DFT results

Vanadium-site Cd in orthorhombic MgO5V2 in Cmcm (8.33% Cd) was studied in r²SCAN, where its net spin magnetisation per cell equals 9 μB and its maximum spin magnetic moment on a single atom equals 1.003 μB.
Within GGA-PBEsol, the (100) surface of ZrTi2GeO8 in Cmm2 (9.7 Å film) is found to have an ionization energy of 7.45 eV.